Calculated properties

## attack of OH⁻, accompanied by N(CH3)4⁺, that cleaves the Si–Ge bond of Si(OH)3-GeH3 (a molecular model of SiGe) in water, 3 further explicit waters, etchant at 1 mol/L, its parts already together, associative path
PBE0-D3(BJ)/SMD//B3LYP-D4 results
remark: this method missed its lab check
product-complex free energy at 25 °C, referenced to the free reactants: -100.4 kJ/mol

## the aqueous cleavage of the Si-O bond of Si(OH)F2-OH by H2F3⁻, 3 further explicit waters, etchant at 1 mol/L, associative path
DLPNO-CCSD(T)/CBS//B3LYP-D4 plus ωB97M-V/SMD solvation results
remark: this method missed its lab check
product-complex free energy at 25 °C, referenced to the free reactants: -61.9 kJ/mol

## HF/HCl attack on the Si–O bond of Si(NH2)(OH)2–OSiH3 (SiON cluster model) in water, 3 further explicit waters, etchant at 1 mol/L, its parts already together, associative path
ωB97M-V/SMD//B3LYP-D4 results
remark: this method missed its lab check
product-complex free energy at 25 °C, referenced to the free reactants: -37.6 kJ/mol

## Ge–Ge bond scission in the Ge model cluster Ge(GeH3)(OH)2–GeH3 by F⁻(aq), 4 further explicit waters, etchant at 1 mol/L, associative path
r2SCAN-D4/SMD//B3LYP-D4 results
remark: this method missed its lab check
product-complex free energy at 25 °C, referenced to the free reactants: 32.0 kJ/mol

## aqueous Si(OH)2F-OSiH3 + HF reaction (Si–O cleavage, SiO2 cluster model), 6 further explicit waters, etchant at 1 mol/L, associative path
PBE0-D3(BJ)/SMD//B3LYP-D4 results
remark: this method missed its lab check
product-complex free energy at 25 °C, referenced to the free reactants: 15.2 kJ/mol

## aqueous TaO(OH)2-OTaO(OH)2 + F⁻ reaction (Ta–O cleavage, Ta2O5 cluster model), 4 further explicit waters, etchant at 1 mol/L, a path on which the metal first binds the new group
ωB97M-V/SMD//B3LYP-D4 results
remark: this method missed its lab check; includes the metal's uptake of water; the metal may hold too few waters; forms with a further bridge, which can be much lower, were left out
product-complex free energy at 25 °C, referenced to the free reactants: -102.5 kJ/mol

## aqueous cleavage of the Si-Sb bond of SiH2(OH)-SbH2 (a cluster model of antimony-doped silicon) by water (helped by NH3), 3 further explicit waters, etchant at 1 mol/L, associative path
r2SCAN-D4/SMD//B3LYP-D4 results
remark: this method missed its lab check
product-complex free energy at 25 °C, referenced to the free reactants: -51.7 kJ/mol

## aqueous Sn-O scission with HF2⁻ as the etching species (Sn(OH)3-OSn(OH)3 cluster for SnO2), 4 further explicit waters, etchant at 1 mol/L, a path on which the metal first binds the new group
r2SCAN-D4/SMD//B3LYP-D4 results
remark: this method missed its lab check; includes the metal's uptake of water; the metal may hold too few waters; forms with a further bridge, which can be much lower, were left out
product-complex free energy at 25 °C, referenced to the free reactants: -154.6 kJ/mol

## rupture of the Si–N linkage upon OH⁻ attack on Si(OH)3–NHSi(NH2)3 (a molecular model of silicon nitride) in aqueous media, 3 further explicit waters, etchant at 1 mol/L, associative path
LC-ωPBE-D3(BJ)/SMD//B3LYP-D4 results
remark: this method missed its lab check
product-complex free energy at 25 °C, referenced to the free reactants: -34.8 kJ/mol

## aqueous Si-O scission with H2PO4⁻ as the etching species (Si(OSiH3)(OH)2-OH cluster for SiO2), 3 further explicit waters, etchant at 1 mol/L, associative path
ωB97M-V/C-PCM//B3LYP-D4 results
remark: this method missed its lab check
product-complex free energy at 25 °C, referenced to the free reactants: -6.4 kJ/mol

## acid hydrolysis of the Si–N bond in the silicon nitride cluster model SiF3-N(SiH3)2 by H3O⁺ in aqueous solution, 4 further explicit waters, etchant at 1 mol/L, associative path
r2SCAN-D4/SMD//B3LYP-D4 results
remark: this method missed its lab check; probably too high, as the hydronium must stay beside the bond
product-complex free energy at 25 °C, referenced to the free reactants: -12.9 kJ/mol

## the aqueous cleavage of the Si-Si bond of SiH(SiH3)2-SiH3 (a cluster model of silicon) by F⁻, 2 further explicit waters, etchant at 1 mol/L, associative path
ωB97M-V/C-PCM//B3LYP-D4 results
remark: this method missed its lab check
product-complex free energy at 25 °C, referenced to the free reactants: -28.9 kJ/mol

## the aqueous cleavage of the Si-Ge bond of SiH(OH)2-GeH3 (a cluster model of SiGe) by NH2O⁻, 3 further explicit waters, etchant at 1 mol/L, associative path
ωB97M-V/SMD//B3LYP-D4 results
remark: this method missed its lab check
product-complex free energy at 25 °C, referenced to the free reactants: -111.3 kJ/mol

## aqueous cleavage of the Ga-O bond of Ga(OH)2(H2O)-OZn(OH)(H2O)2 (a cluster model of an oxide of In, Ga, Zn or Sn, such as IGZO or ITO) by HF2⁻, 3 further explicit waters, etchant at 1 mol/L, a path on which the metal first binds the new group
ωB97M-V/C-PCM//B3LYP-D4 results
remark: this method missed its lab check; includes the metal's uptake of water; the metal may hold too few waters; forms with a further bridge, which can be much lower, were left out
product-complex free energy at 25 °C, referenced to the free reactants: -26.5 kJ/mol

## aqueous In-P scission with OH⁻ as the etching species (InCl2(H2O)-PH2 cluster for InP), 3 further explicit waters, etchant at 1 mol/L, hydrolysis
r2SCAN-D4/SMD//B3LYP-D4 results
remark: this method missed its lab check; includes the metal's uptake of water; the metal may hold too few waters
product-complex free energy at 25 °C, referenced to the free reactants: -19.1 kJ/mol

## cleavage of the B–N bond between B(NH2)2 and NHB(NH2)2 by F⁻ (aq), cluster model of BN, 3 further explicit waters, etchant at 1 mol/L, associative path
ωB97M-V/C-PCM//B3LYP-D4 results
remark: this method missed its lab check
product-complex free energy at 25 °C, referenced to the free reactants: 61.0 kJ/mol

## wet-etch reaction in which aqueous OH⁻ breaks the Ge-Ge bond of germanium modeled as a Ge(GeH3)(OH)2-GeH3 cluster, 4 further explicit waters, etchant at 1 mol/L, associative path
PBE0-D3(BJ)/SMD//B3LYP-D4 results
remark: this method missed its lab check
product-complex free energy at 25 °C, referenced to the free reactants: 10.5 kJ/mol

## reaction in which HF, acting with the H3O⁺ cation, splits the Al–O bond of Al(OH)2(H2O)–OSi(OH)3 (a cluster model of aluminum silicate) in water, 3 further explicit waters, etchant at 1 mol/L, its parts already together, a path on which the metal first binds the new group
ωB97M-V/SMD//B3LYP-D4 results
remark: this method missed its lab check; includes the metal's uptake of water; the metal may hold too few waters; forms with a further bridge, which can be much lower, were left out
product-complex free energy at 25 °C, referenced to the free reactants: -77.2 kJ/mol

## the aqueous cleavage of the Si-O bond of Si(OH)3-OB(OH)2 (a cluster model of borosilicate glass) by water (helped by H3PO4), 3 further explicit waters, etchant at 1 mol/L, associative path
ωB97M-V/C-PCM//B3LYP-D4 results
remark: this method missed its lab check
product-complex free energy at 25 °C, referenced to the free reactants: 17.3 kJ/mol

## Ti-N scission by H2PO4⁻ at an oxidized Ti nitride surface (aqueous, cluster model Ti(OH)3-NHTi(OH)3), 3 further explicit waters, etchant at 1 mol/L, a path on which the metal first binds the new group
ωB97M-V/SMD//B3LYP-D4 results
remark: this method missed its lab check; includes the metal's uptake of water; the metal may hold too few waters; forms with a further bridge, which can be much lower, were left out
product-complex free energy at 25 °C, referenced to the free reactants: -111.6 kJ/mol

## the aqueous cleavage of the Si-O bond of Si(CH3)2-O in the ring Si(CH3)2O(SiH2O) (a cluster model of a low-k organosilicate) by water (helped by H3PO4), 3 further explicit waters, etchant at 1 mol/L, associative path
LC-ωPBE-D3(BJ)/SMD//B3LYP-D4 results
remark: this method missed its lab check; a structure keeps a stray imaginary mode
product-complex free energy at 25 °C, referenced to the free reactants: -79.9 kJ/mol

## the aqueous cleavage of the Si-O bond of Si(OH)2F-OSiH3 (a cluster model of SiO2) by H3PO4, no further explicit waters, etchant at 1 mol/L, associative path
ωB97M-V/SMD//B3LYP-D4 results
remark: this method missed its lab check
product-complex free energy at 25 °C, referenced to the free reactants: 33.0 kJ/mol

## aqueous cleavage of the Si-Si bond of SiH(OH)-Si on an edge of a ten-atom silicon cage capped with H, as on a (100) face (a cluster model of silicon), by HF2⁻ with NH4⁺, 3 further explicit waters, etchant at 1 mol/L, its parts already together, associative path
LC-ωPBE-D3(BJ)/SMD//B3LYP-D4 results
remark: this method missed its lab check
product-complex free energy at 25 °C, referenced to the free reactants: -45.8 kJ/mol

## aqueous-phase Si–P bond scission in the cluster model SiH2(OH)–PH2 of P-doped Si, etchant NH2O⁻, 3 further explicit waters, etchant at 1 mol/L, associative path
r2SCAN-D4/SMD//B3LYP-D4 results
remark: this method missed its lab check
product-complex free energy at 25 °C, referenced to the free reactants: -73.9 kJ/mol

## acid hydrolysis of the Al–N bond in the AlN cluster model Al(OH)2(H2O)-NHAl(OH)2(H2O) by aqueous H3O⁺, 3 further explicit waters, etchant at 1 mol/L, hydrolysis
DLPNO-CCSD(T)/CBS//B3LYP-D4 plus ωB97M-V/SMD solvation results
remark: this method missed its lab check; includes the metal's uptake of water; the metal may hold too few waters; forms with a further bridge, which can be much lower, were left out
product-complex free energy at 25 °C, referenced to the free reactants: -88.1 kJ/mol

## breaking of the silicon-silicon bond in SiH(SiH3)2-SiH3 (a molecular model of silicon) by the OH⁻ ion in water, 1 further explicit water, etchant at 1 mol/L, associative path
LC-ωPBE-D3(BJ)/SMD//B3LYP-D4 results
remark: this method missed its lab check; with so few waters the separated reactants lie too high, so the etchant seems too reactive
product-complex free energy at 25 °C, referenced to the free reactants: -54.6 kJ/mol

## aqueous Si-O scission with OH⁻ as the etching species (Si(OH)2F-OSiH3 cluster for SiO2), 6 further explicit waters, etchant at 1 mol/L, associative path
r2SCAN-D4/SMD//B3LYP-D4 results
remark: this method missed its lab check
product-complex free energy at 25 °C, referenced to the free reactants: -34.7 kJ/mol

## aqueous cleavage of the Si-Si bond of Si(OH)2-Si on an edge of a ten-atom silicon cage capped with H, as on a (100) face (a cluster model of silicon), by HF2⁻ with NH4⁺, 3 further explicit waters, etchant at 1 mol/L, its parts already together, associative path
ωB97M-V/C-PCM//B3LYP-D4 results
remark: this method missed its lab check
product-complex free energy at 25 °C, referenced to the free reactants: -78.7 kJ/mol

## cleavage of the Si–N bond in the silicon nitride model cluster Si(NHSiH3)(OH)2-NHSiH3 by aqueous HF2⁻ in the presence of NH4⁺, 3 further explicit waters, etchant at 1 mol/L, its parts already together, associative path
ωB97M-V/SMD//B3LYP-D4 results
remark: this method missed its lab check
product-complex free energy at 25 °C, referenced to the free reactants: -18.8 kJ/mol

## Ge–O bond cleavage by HF in the germanium silicate cluster model GeF3-OSi(OH)3 in aqueous solution, 3 further explicit waters, etchant at 1 mol/L, associative path
ωB97M-V/SMD//B3LYP-D4 results
remark: this method missed its lab check
product-complex free energy at 25 °C, referenced to the free reactants: -51.2 kJ/mol

## the aqueous cleavage of the Si-Si bond of SiH(OSiH3)(SiH3)-SiH3 (a cluster model of silicon's native oxide) by HF2⁻ with NH4⁺, 3 further explicit waters, etchant at 1 mol/L, its parts already together, associative path
ωB97M-V/SMD//B3LYP-D4 results
remark: this method missed its lab check
product-complex free energy at 25 °C, referenced to the free reactants: -102.0 kJ/mol

## Ga–O bond cleavage by H3PO4 in the gallium silicate cluster model Ga(OH)2(H2O)-OSi(OH)3 in aqueous solution, 3 further explicit waters, etchant at 1 mol/L, a path on which the metal first binds the new group
PBE0-D3(BJ)/SMD//B3LYP-D4 results
remark: this method missed its lab check; includes the metal's uptake of water; the metal may hold too few waters; forms with a further bridge, which can be much lower, were left out
product-complex free energy at 25 °C, referenced to the free reactants: -21.3 kJ/mol